Simulation summary

- trigonal Po₂Te₃ [P3m1]: r2SCAN+rVV10 magnetic moment per atom 0.00 μB/atom
- monoclinic Ag₃Ge₁₅O₂₆ [Pm]: DFT (r2SCAN) magnetic moment per atom 0.00 μB/atom
- α-hafnium molybdate: r2SCAN+rVV10 magnetic moment per atom 0.00 μB/atom
- monoclinic rubidium bismuth molybdate [P2₁/c]: DFT (r2SCAN) magnetic moment per atom 0.00 μB/atom